Computed values

Task: estimate the DFT-PBE result for the (010) surface of AlNbO4 in Pbcn (5.6 Å film).
Answer: calculated minimum direct energy gap 3.978 eV

Q: What does DFT-PBEsol give for a neutral vacancy on the Zn sublattice (V_{Zn}) (site 4 of 5) in CaZn5O6 in P3m1 (36-atom supercell)?
A: The average nearest-neighbor outward relaxation at the defect site is 0.305 angstrom and the maximum host-atom displacement Δr_max is 0.313 angstrom.

Task: estimate the DFT-PBE result for a (11-20)-oriented surface of CuPt-ordered In0.5Ga0.5Sb in R3m (thickness t = 9.1 Å).
Answer: EA 3.96 eV

Q: What does RPBE give for CrMoB4 in Immm (remark: doubtful: it includes the strain energy of another functional's geometry)?
A: The ΔH_mix relative to MoB2 (P6/mmm) and CrB2 (P6/mmm) is -0.313 meV per atom.

Q: What does PBEsol+D3(BJ) give for a (11-20)-oriented surface of hexagonal cadmium telluride (thickness t = 9.3 Å)?
A: The EA is 3.57 eV.
As measured, CdTe (zinc blende, F-43m) has an electron affinity of 4.3 eV.

Q: What does r2SCAN+D3(BJ) give for a (0001)-oriented surface of α-gallium oxide (thickness t = 6.7 Å)?
A: The calculated band gap Eg is 3.75 eV.
In the lab, bulk Ga2O3 (α, corundum, R-3c) shows a band gap of 5.1 eV.

Q: What does MACE-MPA-0 (machine-learned potential) give for the (010) surface of InGaAl2Sb4 in Cm (11.0 Å film)?
A: The E_surf is 0.47 J/m².

Q: What does DFT-PBE give for a neutral vacancy on the Mn sublattice (V_{Mn}) (next to 4 Mn and 4 Si) in D03 trimanganese silicide (32-atom supercell) (remark: doubtful)?
A: The DOS near EF (about ±0.4 eV) is 0.779 states/eV per atom, the spin polarisation of the electronic states near the Fermi level is 83.80 %, the total spin moment ms of the cell is 7.021 μ_B and the largest on-site spin moment is 2.631 μ_B.